Computed values

According to DFT-PBEsol, Mn_Fe in FePt2Ni in P4/mmm, #123 (substituted fraction x = 1/8) has a density of states within about 0.4 eV of the Fermi level of 0.920 states/eV per atom, a spin polarisation near the Fermi level of -43.35 %, a net spin moment of the cell of 37.93 μB and a largest spin moment on one atom of 3.645 μB.
According to HISS, V_Re⁰ (6-fold site) in Re3P4 in P-1, #2 (supercell size: 35 atoms) has a density of states within about 0.4 eV of the Fermi level of 0.224 states/eV per atom.
According to r2SCAN+rVV10, Ni_Pd in BaPd2Al3 in P6/mmm, #191 (substituted fraction x = 1/12) has a density of states within about 0.4 eV of the Fermi level of 0.607 states/eV per atom.
At the optB88-vdW level, As_Si (4-fold site) in Ca2Rh4AlSi3 in C222, #21 (substituted fraction x = 1/9) shows a density of states within about 0.4 eV of the Fermi level of 0.443 states/eV per atom.
According to DFT-PBEsol, N_i⁰ in HfTa5W6 in C2/m, #12 (supercell size: 24 atoms) has a density of states within about 0.4 eV of the Fermi level of 0.686 states/eV per atom.
According to DFT-PBEsol, Ag substituting for Ni (next to 4 Mn, 4 Ni and 4 Pt) in Mn3Co2Pt3Ni4 in P4mm (6.25% Ag) has a density of states within about 0.4 eV of the Fermi level of 1.241 states/eV per atom, a spin polarisation near the Fermi level of 16.41 %, a net spin moment of the cell of 55.21 μB and a largest spin moment on one atom of 3.354 μB.
At the MS1 level, δ-AuSn in P63/mmc, #194 shows a density of states within about 0.4 eV of the Fermi level of 0.334 states/eV per atom.
According to HISS, B_i⁰ in SrPtAl2 in R-3m, #166 (supercell size: 32 atoms) has a density of states within about 0.4 eV of the Fermi level of 0.322 states/eV per atom.
According to DFT-PBEsol, Zr_Sc (next to 10 Al and 3 Cu) in Sc2PdCuAl4 in Amm2, #38 (substituted fraction x = 1/8) has a density of states within about 0.4 eV of the Fermi level of 0.376 states/eV per atom.
According to DFT-HSE06, a substitutional vanadium impurity at the Mo site in NbMo2Si6 in C222, #21 (substituted fraction x = 1/8) (remark: doubtful: the average over energy may be far from the value at the Fermi level itself, and can even change the other way) has a density of states within about 0.4 eV of the Fermi level of 0.227 states/eV per atom.
According to DFT-r2SCAN, As substituting for Au in Au in Im-3m (1 in 32) has a density of states within about 0.4 eV of the Fermi level of 0.287 states/eV per atom.
At the DFT-PBEsol level, Sc substituting for Ti in TiMoGe4 in C2/m (1 in 6) shows a density of states within about 0.4 eV of the Fermi level of 0.398 states/eV per atom.
According to DFT-HSE06, a neutral Pd-on-Ti antisite in Ti2PdSi2 in P4/mbm (30-atom cell) (remark: doubtful: the average over energy may be far from the value at the Fermi level itself, and can even change the other way) has a density of states within about 0.4 eV of the Fermi level of 0.370 states/eV per atom.
At the DFT (LDA) level, YPd7Si2 in I4/mmm shows a density of states within about 0.4 eV of the Fermi level of 0.302 states/eV per atom.
At the mBEEF level, La8Sn5P in I-4 shows a density of states within about 0.4 eV of the Fermi level of 0.692 states/eV per atom.
According to DFT-r2SCAN, WGa2SbO8 in Cmmm (remark: doubtful: two programs disagree under PBEsol) has a density of states within about 0.4 eV of the Fermi level of 0.136 states/eV per atom.
At the v2-sregTM level, Nb_i⁰ in BaNb5O8 in P4/m, #83 (supercell size: 28 atoms) shows a density of states within about 0.4 eV of the Fermi level of 0.263 states/eV per atom.
According to DFT-PBEsol, Pt3NiCuAl7 in Amm2 has a density of states within about 0.4 eV of the Fermi level of 0.377 states/eV per atom.
At the HSEsol level, V_Cu⁰ (site 3 of 5) in NiCu15 in P-6m2, #187 (supercell size: 48 atoms) shows a density of states within about 0.4 eV of the Fermi level of 0.252 states/eV per atom.
According to DFT-PBEsol, Y substituting for U in UCuSb in P63/mmc (1 in 12) has a density of states within about 0.4 eV of the Fermi level of 1.530 states/eV per atom, a spin polarisation near the Fermi level of 29.04 %, a net spin moment of the cell of 20.86 μB and a largest spin moment on one atom of 2.015 μB.
At the DFT-PBEsol level, P_Rh⁰ (4-fold site) in LaRh2P2 in I4/mmm, #139 (supercell size: 30 atoms) shows a density of states within about 0.4 eV of the Fermi level of 0.373 states/eV per atom.
According to DFT-PBEsol, Mg3Pt12Ag in P4/mmm, #123 has a density of states within about 0.4 eV of the Fermi level of 0.769 states/eV per atom.
According to TASK, Mg4CuSe5 in Immm, #71 has a density of states within about 0.4 eV of the Fermi level of 0.332 states/eV per atom.
According to r2SCAN+rVV10, Fe substituting for Pd (site 2 of 3) in PtPd5 in P-6m2 (1 in 45) has a density of states within about 0.4 eV of the Fermi level of 1.429 states/eV per atom, a spin polarisation near the Fermi level of -31.26 %, a net spin moment of the cell of 23.25 μB and a largest spin moment on one atom of 3.648 μB.